An O atom (bonded to 2 In and 1 Ga; 2.83 Å from the defect) at an O vacancy holding one H (charge -1; as H on metal; the missing O was bonded to 2 In and 2 Zn; nearest metals Zn at 2.1 Å, In at 2.2 Å, In at 2.3 Å, Zn at 2.3 Å and Ga at 3.4 Å) in a-InGaZnO₄ at a low density of 5.24 g/cm³ was studied in LAK on r2SCAN geometries (remark: such values missed their lab check; a learned potential made the glass; it may ionize in a larger cell; metals trap two of the electrons, and in HSE06 such forms are almost never as stable as charge +1), where its C_Q(¹⁷O) equals 4.80 MHz.